Simulation summary

- amorphous oxide with a metal composition of In:Ga:Zn = 1:3:6, O atom (bonded to 1 Ga and 3 Zn at 1.89 to 2.46 Å), defect-free, melt-quenched sample 6: r²SCAN (remark: such values missed their lab check; a learned potential made the glass) quadrupole coupling C_Q of ¹⁷O -4.34 MHz, field-gradient asymmetry η 0.83
- non-crystalline In-Zn oxide of metal composition In:Zn = 1:5, O atom (bonded to 1 In and 3 Zn at 1.94 to 2.06 Å), defect-free, melt-quenched sample 4: HSE06 on r2SCAN geometries (remark: such values missed their lab check; a learned potential made the glass) quadrupole coupling C_Q of ¹⁷O 1.61 MHz
- amorphous oxide with a metal composition of In:Ga:Zn = 2:1:2, O atom (bonded to 3 In and 1 Zn at 1.97 to 2.23 Å), defect-free, melt-quenched sample 6: HSE06 on r2SCAN geometries (remark: such values missed their lab check; a learned potential made the glass; the sign means little, as η is near 1) quadrupole coupling C_Q of ¹⁷O -1.96 MHz
- non-crystalline In-Zn oxide of metal composition In:Zn = 1:1, O atom (bonded to 1 In and 3 Zn; 3.13 Å from the defect) at an O vacancy with one H 2.3 Å away (charge -1; as H on metal; the missing O was bonded to 1 In and 3 Zn; the metals nearest to the vacant site are In at 1.9 Å, Zn at 2.0 Å, Zn at 2.2 Å, Zn at 2.2 Å and In at 3.0 Å): LAK on r2SCAN geometries (remark: such values missed their lab check; a learned potential made the glass; it may ionize in a larger cell; metals trap two of the electrons, and in HSE06 such forms are almost never as stable as charge +1) quadrupole coupling C_Q of ¹⁷O -1.50 MHz